Calculated properties

We ran r2SCAN+U on NiB4O7 (F-43m) and found that its ρ is 3.65 g/cm^3 and its decomposition energy ΔEd (compound minus competing phases) is 128 meV atom⁻¹. We ran r2SCAN on Pb8NiSi6O21 (R-3c) and found that its ρ is 7.01 g/cm^3, its decomposition energy ΔEd (compound minus competing phases) is -5 meV atom⁻¹ and its cohesive energy per atom is 5.38 eV per atom. We ran r2SCAN on BeAl2Ta2O9 (Cc) and found that its ρ is 6.74 g/cm^3, its decomposition energy ΔEd (compound minus competing phases) is 82 meV atom⁻¹ and its cohesive energy per atom is 6.84 eV per atom. When Pb3Sn2 (Cmcm) is calculated with r2SCAN, the ρ is 9.42 g/cm^3, the cohesive energy per atom is 2.91 eV per atom and the electronic density of states at the Fermi level N(EF) is 0.441 per eV per atom. We ran r2SCAN on Ba4Pd2Ge (I-42d) and found that its ρ is 5.68 g/cm^3, its decomposition energy ΔEd (compound minus competing phases) is 64 meV atom⁻¹ and its cohesive energy per atom is 3.44 eV per atom. When Ca2BeSiF2 (P6_3/mmc) is calculated with r2SCAN, the ρ is 2.63 g/cm^3, the decomposition energy ΔEd (compound minus competing phases) is 73 meV atom⁻¹ and the cohesive energy per atom is 4.66 eV per atom. When imiterite (Ag2HgS2) (P21/c) is calculated with r2SCAN, the ρ is 7.69 g/cm^3, the decomposition energy ΔEd (compound minus competing phases) is 12 meV atom⁻¹ and the cohesive energy per atom is 2.59 eV per atom. As measured, it has a density of 7.85 g/cm³ (imiterite). When FeVO3 (Pna2_1) is calculated with r2SCAN+U, the ρ is 5.22 g/cm^3 and the decomposition energy ΔEd (compound minus competing phases) is 85 meV atom⁻¹. When Ta3SbS6 (P6322) is calculated with r2SCAN, the ρ is 7.03 g/cm^3, the decomposition energy ΔEd (compound minus competing phases) is 45 meV atom⁻¹, the cohesive energy per atom is 5.41 eV per atom and the electronic density of states at the Fermi level N(EF) is 0.04 per eV per atom. We ran r2SCAN on Ir4B3 (Fmm2) and found that its ρ is 16.69 g/cm^3, its decomposition energy ΔEd (compound minus competing phases) is -13 meV atom⁻¹, its cohesive energy per atom is 6.98 eV per atom and its electronic density of states at the Fermi level N(EF) is 0.35 per eV per atom. We ran r2SCAN+U on ZnBe4O5 (I-4) and found that its ρ is 3.93 g/cm^3. When Li2CdSi (F-43m) is calculated with r2SCAN+rVV10, the ρ is 4.05 g/cm^3, the decomposition energy ΔEd (compound minus competing phases) is 7 meV atom⁻¹ and the cohesive energy per atom is 2.58 eV per atom. When Te5Se (I4/mmm) is calculated with r2SCAN+rVV10, the ρ is 6.54 g/cm^3, the decomposition energy ΔEd (compound minus competing phases) is 104 meV atom⁻¹, the cohesive energy per atom is 2.44 eV per atom and the electronic density of states at the Fermi level N(EF) is 0.52 per eV per atom. We ran r2SCAN on K2Pt2Ge (Immm) and found that its ρ is 7.40 g/cm^3, its decomposition energy ΔEd (compound minus competing phases) is 29 meV atom⁻¹, its cohesive energy per atom is 3.76 eV per atom and its electronic density of states at the Fermi level N(EF) is 0.44 per eV per atom. We ran r2SCAN on V2TcFe (Fm-3m) and found that its ρ is 8.12 g/cm^3, its decomposition energy ΔEd (compound minus competing phases) is 93 meV atom⁻¹, its cohesive energy per atom is 5.29 eV per atom and its electronic density of states at the Fermi level N(EF) is 0.84 per eV per atom. We ran r2SCAN on Ra4ThHg5 (P4/mmm) and found that its ρ is 9.85 g/cm^3, its decomposition energy ΔEd (compound minus competing phases) is 51 meV atom⁻¹, its cohesive energy per atom is 1.82 eV per atom and its electronic density of states at the Fermi level N(EF) is 0.62 per eV per atom. We ran r2SCAN on chalcopyrite BeGeAs2 and found that its ρ is 4.85 g/cm^3 and its decomposition energy ΔEd (compound minus competing phases) is -64 meV atom⁻¹. We ran r2SCAN+U on Fe4B6O13 (Cm) and found that its ρ is 3.13 g/cm^3 and its decomposition energy ΔEd (compound minus competing phases) is 96 meV atom⁻¹. We ran r2SCAN+U on MoO3 (Pbcm) and found that its ρ is 4.45 g/cm^3 and its decomposition energy ΔEd (compound minus competing phases) is 6 meV atom⁻¹. In the lab, MoO3 (Pnma) shows a density of 4.7 g/cm³ (298 K). We ran r2SCAN on AgVO3 (R3c) and found that its ρ is 6.14 g/cm^3, its decomposition energy ΔEd (compound minus competing phases) is 93 meV atom⁻¹ and its cohesive energy per atom is 4.97 eV per atom. Experiment gives AgVO3 (orthorhombic) a density of 5200 kg/m³, or 5.2 g/cm³. We ran r2SCAN on HgGe22P6H6 (R-3) and found that its ρ is 3.92 g/cm^3, its decomposition energy ΔEd (compound minus competing phases) is 74 meV atom⁻¹ and its cohesive energy per atom is 3.37 eV per atom. When Rb2SnSiTe4 (P2_1/c) is calculated with r2SCAN+rVV10, the ρ is 4.60 g/cm^3, the decomposition energy ΔEd (compound minus competing phases) is -1 meV atom⁻¹ and the cohesive energy per atom is 3.17 eV per atom. We ran r2SCAN on Be2AlF7 (P312) and found that its ρ is 2.55 g/cm^3, its decomposition energy ΔEd (compound minus competing phases) is 36 meV atom⁻¹ and its cohesive energy per atom is 5.35 eV per atom. When zinc-blende MgSe is calculated with r2SCAN, the ρ is 3.27 g/cm^3, the decomposition energy ΔEd (compound minus competing phases) is 5 meV atom⁻¹ and the cohesive energy per atom is 3.59 eV per atom. In the lab, MgSe (phase not stated) shows a density of 4.21 g/cm³ and a cohesive energy of 3.43 eV per atom (heats of formation).